Calculated properties

Within PET-OMAD-S (machine-learned potential), CuBr₃ (R3̄m) is found to have a lowest zone-centre optic mode frequency (negative when imaginary) of 35.98 1/cm.
Within r2SCAN+SOC, BaMgAu₂Zn (I4̄m2) is found to have a cell volume per atom of 23.7 Å³/atom.
Within PET-OMat-S (machine-learned potential), HfZrMoAu (F4̄3m) is found to have a Voigt–Reuss–Hill shear modulus of 53.35 GPa, a Young's modulus E in the Hill approximation of 143.4 GPa, an elastic stiffness coefficient c11 of 202.7 GPa, an elastic stiffness coefficient c12 of 128.6 GPa, an elastic stiffness coefficient c44 of 68.11 GPa and a Poisson's ratio (Voigt–Reuss–Hill average) of 0.344.
AlGa₃TiO₈ (Cm) (at 15 GPa) was studied in DFT (r2SCAN), where its lowest zone-centre optic mode frequency (negative when imaginary) equals 71.37 1/cm, its orientationally averaged electronic relative permittivity ε_r,∞ equals 3.952 and its static refractive index n(0) averaged over directions equals 1.988.
InBi (indium monobismuthide) (P4/nmm) was studied in DFT (PBEsol), where its a-axis length equals 4.896 Å, its lattice parameter c equals 4.871 Å, its ρ equals 9.210 g/cm³, its average nearest-neighbor distance equals 3.130 Å, its shortest center-to-vertex distance in the In coordination polyhedron equals 3.130 Å and its distance from indium to the furthest atom in its first coordination sphere equals 3.811 Å. As measured, it has a = 5.005, c = 4.771 Å (anti-PbO type).
SrAl₂O₄ (strontium monoaluminate) (Pnma) (constrained to the CaAl₂O₄ lattice) was studied in DFT (PBEsol), where its lowest zone-centre optic mode frequency (negative when imaginary) equals 116.5 1/cm, its orientationally averaged electronic relative permittivity ε_r,∞ equals 3.664 and its static refractive index n(0) averaged over directions equals 1.914. As measured, unstrained SrAl2O4 (P21) has a refractive index of 1.663 (at 589 nm, greatest principal value).
Within DFT (r2SCAN), NbFePt2 (P4/mmm) (on the lattice of NbZnPt2) is found to have a N(E) within ~0.2 eV of E_F of 0.858 states/eV per atom, a mean carrier speed at the Fermi energy of 2.965 10⁵ m/s, a spin polarization around the Fermi energy of 3.15 % and a largest local spin magnetic moment μ_spin of 2.959 Bohr magnetons.
Within MACE-MPA-0 (machine-learned potential), Ba₄SiP (P4/mmm) is found to have a bulk modulus B of 28 GPa.
Within r2SCAN+SOC, Nb₂GaAl₃ (R3̄m) is found to have a cell volume per atom of 15.6 Å³/atom.
Within TASK, NiC₂N₂SeS (Cm) (ε_[010] = +1.5%, uniaxial) is found to have a largest local spin magnetic moment μ_spin of 1.471 Bohr magnetons.
Y2Ge2O7 (C2/m) (+1% biaxial strain in the (001) plane) was studied in GW (G0W0 from r2SCAN), where its calculated band-gap energy equals 6.39 eV.
Within PET-OMat-S (machine-learned potential), CdAs₂ (cadmium diarsenide) (I4₁22) is found to have a Tr(κ_L)/3 at room temperature of 1.916 W/(m·K), a κ_ph(300 K) perpendicular to the c axis of 1.427 W/(m·K), a lattice thermal conductivity parallel to c (300 K) of 2.896 W/(m·K) and an orientation-averaged phonon thermal conductivity at room temperature for isotopically pure material of 1.925 W/(m·K).
PbTe (P63/mmc) (-1.2% biaxial strain in the (11-20) plane) was studied in GFN1-xTB (tight binding), where its lowest zone-centre optic mode frequency (negative when imaginary) equals 58.48 1/cm.
Ta₂Co₃Cu (R3̄m) was studied in DFT (PBEsol), where its cell volume per atom equals 12.4 Å³/atom.
CdInGaSe₂Te₂ (C2) was studied in DFT (PBEsol), where its bulk modulus B equals 30 GPa.
SrCdAsI (R3̄m) (-2% (0001) biaxial strain) was studied in TASK, where its calculated lowest direct bandgap equals 1.776 eV.